Calculated properties

According to B3LYP-D4/C-PCM, the third transition state in the aqueous oxidation of the Ge-Si bond of Ge(OH)-Si at a corner of a ten-atom cage cut from silicon and capped with H, as on a (111) face, with Si elsewhere (a cluster model of SiGe) by H2O2 (3 further explicit waters, etchant at 1 mol/L, multistep oxidation; at this point: Ge-O forms, O-O breaks and 2 H transfers) has a r(Ge–Si_leaving) of 2.934 Å, an abs(ν<sub>imag</sub>) of 281 cm⁻¹, a r(Ge–O, forming) of 2.493 Å and an angle θ between the incipient bond and the bond to the leaving group (LG) of 36 degrees. According to B3LYP-D4/C-PCM, the second intermediate in the aqueous cleavage of the Ge-Si bond of Ge(OH)2-Si on an edge of a ten-atom cage cut from silicon and capped with H, as on a (100) face, with Si elsewhere (a cluster model of SiGe) by HF (3 further explicit waters, etchant at 1 mol/L, associative path; at this point: with the bond broken and a new group on the center) has a r(Ge–Si_leaving) of 4.166 Å, a new Ge–F bond length of 1.796 Å and a ∠(new bond, bond to LG) of 96 degrees. At the B3LYP-D4/C-PCM level, the second transition state in the aqueous cleavage of the Ge-Si bond of Ge(OH)2-Si on an edge of a ten-atom cage cut from silicon and capped with H, as on a (100) face, with Si elsewhere (a cluster model of SiGe) by water (3 further explicit waters, in pure water, direct path with no adduct; at this point: H transfer) shows a r(Ge–Si_leaving) of 5.671 Å and an abs(ν<sub>imag</sub>) of 778 cm⁻¹.